Simulation summary

Task: estimate the GGA-PBE result for a sheet of Sn2GeTe6.
Answer: DOS within ~0.4 eV of EF 0.587 states/eV per atom

Task: estimate the GGA-PBEsol result for TaNb2Ru9 in P-3m1.
Answer: DOS within ~0.4 eV of EF 1.097 states/eV per atom

Q: What does r²SCAN give for a neutral Pt-on-Pd antisite in PtPdGe2 in P21 (32-atom cell)?
A: The DOS within ~0.4 eV of EF is 0.309 states/eV per atom.

Q: What does r²SCAN give for ordered Sn0.5Ge0.5Se2 in P2/m?
A: The DOS within ~0.4 eV of EF is 0.167 states/eV per atom.

Task: estimate the rev-vdW-DF2 result for NiAsSe3 in C2/m.
Answer: DOS within ~0.4 eV of EF 0.578 states/eV per atom

Q: What does r²SCAN give for a neutral Ta interstitial in TaPbS2 in P63/mmc (32-atom cell)?
A: The DOS within ~0.4 eV of EF is 0.288 states/eV per atom.

Task: estimate the r²SCAN result for In substituting for Sn (8-fold site) in Ba5Sn3 in Fmmm (1 in 12).
Answer: DOS within ~0.4 eV of EF 0.553 states/eV per atom

Q: What does GGA-PBEsol give for Ta2NbGe6 in C222?
A: The DOS within ~0.4 eV of EF is 0.337 states/eV per atom and the mixing enthalpy with respect to P3212 TaGe2 and P3212 NbGe2 is -1.193 meV atom⁻¹.

Task: estimate the r2SCAN+D3(BJ) result for a bismuth dopant on a sulfur site (Bi_S) (site 1 of 4) in NbMoS4 in Cm (substitution level 1/24).
Answer: DOS within ~0.4 eV of EF 0.373 states/eV per atom

Q: What does GGA-PBEsol give for Zn4ZrP2As2 in P4/mmm?
A: The DOS within ~0.4 eV of EF is 0.177 states/eV per atom, the shear modulus (VRH average) is 36.59 GPa, the aggregate Young's modulus Y (VRH) is 96.00 GPa, the elastic stiffness coefficient c11 is 143.3 GPa, the elastic stiffness coefficient c12 is 49.76 GPa and the elastic stiffness coefficient c13 is 52.18 GPa.

Task: estimate the GGA-PBEsol result for ordered Hf0.5Ti0.5N in C2/m.
Answer: DOS within ~0.4 eV of EF 0.389 states/eV per atom

Q: What does GGA-PBEsol give for Na2Ti2Sb2O in I4/mmm (remark: doubtful: the average over energy may be far from the value at the Fermi level itself, and can even change the other way)?
A: The DOS within ~0.4 eV of EF is 0.486 states/eV per atom.

Q: What does PBE+D3(BJ) give for ZrTi2SnTe8 in P2/m?
A: The DOS within ~0.4 eV of EF is 0.504 states/eV per atom, the shear modulus (VRH average) is 18.91 GPa, the aggregate Young's modulus Y (VRH) is 48.22 GPa and the Poisson's ratio (Voigt–Reuss–Hill average) is 0.275.

Task: estimate the r2SCAN+rVV10 result for KPb2 in Fd-3m (remark: doubtful).
Answer: DOS within ~0.4 eV of EF 0.654 states/eV per atom

Task: estimate the LDA result for ordered In0.5Ga0.5Sb0.5As0.5 in P3m1.
Answer: DOS within ~0.4 eV of EF 0.143 states/eV per atom

Q: What does r2SCAN+rVV10 give for a neutral missing niobium atom (v_Nb) (site 2 of 2) in Nb2MoReS8 in Pmm2 (simulation box of 24 atoms)?
A: The DOS within ~0.4 eV of EF is 0.537 states/eV per atom.